PdNi2Al (space group P4/mmm), -1.5% uniaxial strain along [001] by DFT-HSE06 (remark: without LO-TO splitting) → highest optical phonon frequency at Γ 291 cm⁻¹